Simulation summary

Crystal  Symmetry  Case  Theory  Seebeck coefficient without doping at 600 K [μV/K]
Cu2CdGeTe2Se2  No. 42  temperature: 600, bands: hse06  Boltzmann transport at a constant relaxation time (r2SCAN's bands fitted to HSE06's, with spin-orbit coupling)  -191